{"formula": "gaseous Ta(NEt)I3⁻", "case": "doublet, anion of: (ethylimido)triiodotantalum", "xc": "ωB97X-D3(BJ)", "maximum bond angle θ(I-Ta-N) [degrees]": 113}